Computed values

formula	symmetry	system	method	remark	electron affinity (EA) [eV]	measured
Hf3S4Se2	-	two-dimensional (2D) nanosheet	MS2	-	5.05	-
Nb2S5 (niobium sulfide)	Pmmn, #59	two-dimensional (2D) nanosheet, 1 layer thick	rVV10	-	5.80	-
zinc blende InP(110) surface	F-43m, #216	12.6 Å slab	PBE	-	4.19	electron affinity = 4.38 eV (single crystal, (110) face, photoelectric threshold minus gap)
Hf2ZrSe4STe	-	two-dimensional (2D) nanosheet	PBE	-	4.93	-
CuP2 (copper phosphide)	P21/c, #14	(001) surface, 13.9 Å slab	PBE	-	5.13	-
zinc blende CdSe(110) surface	F-43m, #216	8.6 Å slab	HSE06@PBE	-	4.06	CdSe (wurtzite, P63mc): electron affinity = 4.95 eV (300 K)
β-Si3N4	P63/m	(0001) surface, 7.3 Å film	PBE+D3	-	3.73	Si3N4 (amorphous): electron affinity = 2.1 eV
rock salt ScN(001) surface	Fm-3m, #225	8.9 Å slab	PBE	-	3.44	-
ZrSSe	P3m1, #156	two-dimensional (2D) nanosheet, 3-layer slab	rev-vdW-DF2	doubtful	5.42	-
In3NPAs	P3m1	(11-20) surface, 6.0 Å film	r2SCAN	-	4.45	-
Ca2SbBr	P-6m2	(11-20) surface, 7.9 Å film	PBEsol	-	2.75	-
Ge-IV(110) surface	-	H-terminated 7.5 Å slab	PBE	-	4.00	-
CdSb	Pbca	(001) surface, 8.5 Å film	HSE06	-	3.59	-
PbSnSeTe(11-20) surface	R3m, #160	6.6 Å slab	LDA	-	4.31	-
GeTiO3	R-3	sheet, 1 layer	r²SCAN+rVV10	-	4.09	-
AlSb	F-43m	(110) surface, 19.8 Å film	HSE06	-	3.93	electron affinity = 3.65 eV (single crystal, (110) face, photoelectric threshold minus gap)